With r2SCAN, we obtain for Sc3FeAl3Si2 (P-62m, hexagonal) a Bader volume averaged over Sc sites of 11.3 Å³, a Bader volume averaged over Fe sites of 27.3 Å³, a Bader volume averaged over Al sites of 10.5 Å³ and a Bader volume averaged over Si sites of 28.6 Å³.
With r2SCAN, we obtain for La2Ce3AcN6 (C2/m, monoclinic) a net magnetic moment μ of 0.00 Bohr magnetons per atom.
With r2SCAN, we obtain for Zn4NiSe5 (P1, triclinic) an effective mass of holes at 33° to the bc-plane normal of 0.17 mₑ, a hole mass 8° off [110] of 0.80 mₑ and a hole mass 15° off [1−11] of 3.0 mₑ.
Calculations on NaLiPo (Pnma, orthorhombic) with r2SCAN+rVV10 yield a hole effective mass along the a axis of 0.32 mₑ, a hole mass parallel to the c-axis of 1.2 mₑ and a b-axis hole mass m_h,b of 2.9 mₑ.
With r2SCAN, we obtain for Hf3Zr3MnTe2 (P-62m, hexagonal) a plasma energy of 2.68 eV, an rms band velocity at the Fermi level of 3.31 ×10⁵ m/s, a bulk resistivity × electron mean free path of 24.4 ×10⁻¹⁶ Ω m², a min. plasma freq. of 1.49 eV, a plasma frequency along the direction where it is highest of 4.13 eV and a ρλ product along the best axis of 10.7 ×10⁻¹⁶ Ω m².
Calculations on YZn11 (I41/amd) with r2SCAN yield a zz component of the Y electric-field-gradient tensor in its principal axis system of -0.39 ×10²¹ V/m² and a quadrupole asymmetry parameter for yttrium of 0.00.
Calculations on YPd4In (F-43m, cubic) with r2SCAN yield an intensity reflection coefficient at 450 nm of 50 %, an intensity reflection coefficient at 550 nm of 64 %, an intensity reflection coefficient at 633 nm of 56 % and an intensity reflection coefficient at 650 nm of 57 %.
With r2SCAN, we obtain for WPdB (Cmcm, orthorhombic) a ρ × λ (worst axis) of 20.9 ×10⁻¹⁶ Ω m².
With r2SCAN, we obtain for FeRh3 (I4/mmm, tetragonal) (remark: metallic, and in good metals electrons carry most of the heat) a bulk/shear modulus ratio of 1.99, a speed of sound (longitudinal) of 6.02 km/s, a transverse speed of sound of 3.30 km/s, a mean acoustic wave velocity of 3.68 km/s, a Debye temperature (Θ_D) of 461 K and an amorphous limit of the lattice thermal conductivity of 1.2 W/(m K).
With r2SCAN, we obtain for HfZrNi2Ge4 (P4mm) a d(log moment)/d(log volume) of 2.27 and a bulk modulus of 134 GPa.
With r2SCAN+U, we obtain for Rb2Np3ZrO12 (R-3m) a Zr 4d electron count per atom (filled states) of 1.7, a normalized first moment of the occupied Zr 4d projected density of states about the VBM of -3.12 eV, an O 2p electron count per atom (filled states) of 4.6 and a normalized first moment of the occupied O 2p projected density of states about the VBM of -1.99 eV.
With r2SCAN+rVV10, we obtain for C2H7AgN6O (P21/c, monoclinic) a shear modulus of elasticity of 11.3 GPa, a modulus of elasticity in tension of 29.7 GPa, a Poisson ratio of 0.32, a calculated density of 2.64 g/cm3, a bulk modulus of 21.4 GPa and an elastic anisotropy (universal index) of 12.